r²SCAN gives Sr$_{3}$Nb$_{4}$O$_{12}$ [Im-3m] a magnetic moment of 0.00 μB per atom.
r²SCAN predicts that base-centered orthorhombic (BCO) nitinol has a magnetic moment of 0.00 μB per atom.
r²SCAN predicts that CaHoFe2O6 [Pmn21] (remark: 4f moments left out) has a magnetic moment of 0.00 μB per atom.
r²SCAN+rVV10 gives ZnIn$_{4}$P$_{4}$S [R3m] a magnetic moment of 0.00 μB per atom.
GGA-PBEsol predicts that PbPd$_{2}$O$_{4}$ [I4$_{1}$/a] has a magnetic moment of 0.00 μB per atom.
r²SCAN predicts that iron arsenic sulfide [P2$_{1}$/c] has a magnetic moment of 0.00 μB per atom.
r²SCAN+rVV10 predicts that dysprosium aluminate [Pnma] (remark: 4f moments left out) has a magnetic moment of 0.00 μB per atom.
r²SCAN predicts that AuSb [P6$_{3}$/mmc] has a magnetic moment of 0.00 μB per atom.
r²SCAN gives ZnIn$_{2}$SnO$_{6}$ [R3] a magnetic moment of 0.00 μB per atom.
r²SCAN gives Rb2Sn2O3 [R-3m] a magnetic moment of 0.00 μB per atom.
HSE gives BaSr$_{3}$O$_{4}$ [Pm-3m] a magnetic moment of 0.00 μB per atom.
r²SCAN predicts that wolframite-type scandium tantalate [P2/c] has a magnetic moment of 0.00 μB per atom.